Calculated properties

α-cristobalite SiO2(101) with 4.9 NH2 per nm², etch step (*O)3Si(NH2) + HF(g) → (*O)3SiF + NH3(g) (HF replacing NH2, with a neighbouring group of the surface as the proton's relay), 1.63 nm² cell
functional: r2SCAN+rVV10
remark: the surface is metastable, as it has a lower form
r(Si–F) (newly formed bond, product): 1.59 Å
r(N–H) (newly formed bond, product): 1.01 Å

4H-SiC(0001), with one H on each top Si atom, etch step (*C)3Si• + NF3(g) → (*C)3SiF + NF2(g) (the dangling bond taking F from NF3), 0.98 nm² cell
functional: r2SCAN+rVV10
remark: on the hexagonally stacked one of this polytype's two terraces
r(Si–F) (newly formed bond, product): 1.61 Å

β-Si₃N₄(0001) (Cl: 6.0 nm⁻², NH: 6.0 nm⁻²), etch step (*N)2(*NH)SiCl + HF(g) + HF(g) → (*N)2SiClF + *NH2 + HF(g) (HF breaking the Si-N back bond (to *NH), with a second HF as the proton's relay), 1.50 nm² supercell
functional: r2SCAN+rVV10
remark: the path runs on past a lower adduct
r(Si–F) (newly formed bond, product): 1.64 Å
r(N–H) (newly formed bond, product): 1.01 Å